* HfCo₂Al₅ (space group I4/mmm, no. 139): DFT-PBEsol ΔH_f -0.52 eV per atom
* Ca₂MnRh₃ (space group R-3m, no. 166): DFT-r2SCAN (remark: doubtful: it includes the strain energy of another functional's geometry) ΔH_f -0.44 eV per atom
* Pb₃HgTe₄ (space group P4/mmm, no. 123): BLYP ΔH_f -0.35 eV per atom
* Sr₂ZrO₂S₂ (space group I4/mmm, no. 139): DFT-r2SCAN ΔH_f -2.96 eV per atom
* MgTiBr₆ (space group R-3, no. 148): DFT-PBEsol ΔH_f -1.38 eV per atom
* Pb₇S₆Te (space group R-3m, no. 166): MS-PBEl (remark: doubtful: it includes the strain energy of another functional's geometry) ΔH_f -0.43 eV per atom
* CO₂ (space group P4₂/mnm, no. 136), starting from the P41212 structure: SCAN+rVV10 ΔH_f -1.36 eV per atom
* Ca₄Ni₄Cd (space group C2/m, no. 12): MACE-MPA-0 (machine-learned potential) ΔH_f -0.18 eV per atom
* Ga₂Al₃NSb₄ (space group R3m, no. 160): DFT (LDA) (remark: doubtful: it includes the strain energy of another functional's geometry) ΔH_f -0.11 eV per atom
* MgNi2 (space group Pnma): MACE-MPA-0 (machine-learned potential) ΔH_f -0.07 eV per atom; vs lab value: MgNi2 (P63/mmc): formation enthalpy -13.5 kcal/mol (298 K)
* MnRu₄Pb₃ (space group I4/mmm, no. 139): DFT-HSE06 ΔH_f 0.22 eV per atom
* Sn₂Mg₃S₄Se (space group R3m, no. 160): DFT-PBEsol ΔH_f -0.87 eV per atom